| Compound | Functional | Remark | log10(k∞/cm³ molecule⁻¹ s⁻¹) at 100 °C | log10(k∞/cm³ molecule⁻¹ s⁻¹) at 200 °C | log10(k∞/cm³ molecule⁻¹ s⁻¹) at 300 °C | log10(k∞/cm³ molecule⁻¹ s⁻¹) at 400 °C |
|---|---|---|---|---|---|---|
| the gas-phase ligand exchange SiCl(CH3)3 + BH3 → SiH(CH3)3 + BH2Cl | transition-state theory with Eckart tunneling on ωB97M-V//ωB97X-D3(BJ) | not checked against measurements | -20.8 | -19.2 | -18.2 | -17.4 |